Computed values

Q: What does r2SCAN give for BP3N6 (P21/c)?
A: The boron electric field gradient (V$_{zz}$) is -0.25 ×10²¹ V/m², the electric field gradient asymmetry η at the boron nucleus is 0.31, the B NQCC (absolute value) is 0.242 MHz and the highest B NQR frequency is 0.123 MHz.

Task: estimate the r²SCAN+U shifted to the HSE06 gap result for orthorhombic AlMn$_2$O$_4$ (Pnma).
Answer: index of refraction along a at a wavelength of 589 nm 2.46, refractive index for 589 nm light polarised parallel to the b-axis 2.36 and refractive index at 589 nm for light polarized along c 2.70

Q: What does r2SCAN give for monoclinic SnGa$_3$Pt$_2$Ba$_2$ (Cm)?
A: The compression modulus is 61 GPa.

Task: estimate the r2SCAN result for CsGaCr2O8 (P-3m1).
Answer: cesium electric field gradient (V$_{zz}$) -1.97 ×10²¹ V/m², electric field gradient asymmetry η at the cesium nucleus 0.00, Cs NQCC (absolute value) 0.163 MHz, highest Cs NQR frequency 0.035 MHz, gallium electric field gradient (V$_{zz}$) -0.28 ×10²¹ V/m² and electric field gradient asymmetry η at the gallium nucleus 0.00